According to DFT-r2SCAN, ordered Hf0.5Ti1.5N (space group Amm2) has an E_form of -1.41 eV atom⁻¹.
According to OFR2, AgCaO2 (space group P4/mmm) has a calculated band gap of 0.00 eV.
At the DFT-PBEsol level, ordered Mg0.5Zn0.5Se (space group P-4m2) (at 1 GPa) shows a calculated Eg^dir of 1.814 eV.
At the DFT-HSE06 level, GaInBP3 (space group P63mc) (remark: doubtful: it includes the strain energy of another functional's geometry) shows an E_form of -0.08 eV atom⁻¹.
According to DFT-HSE06, In2YCsBr5Cl (space group P1) has a B0 of 11 GPa.
At the DFT (LDA) level, TaCu2Al (space group P4/mmm) shows an elastic constant C13 of 155.0 GPa, an elastic constant C33 of 217.7 GPa, an elastic constant C44 of 132.4 GPa, a νH of 0.323, a longitudinal wave velocity of the polycrystalline aggregate of 5.139 km/s and an aggregate shear-wave velocity VS of 2.627 km/s.
At the DFT-HSE06 level, SrCaLa2Rh (space group P4/mmm) shows a density of states within about 0.2 eV of the Fermi energy of 0.683 states/eV per atom.
At the rSCAN level, GaInSb (space group P63/mmc) shows an E_form of 0.09 eV atom⁻¹.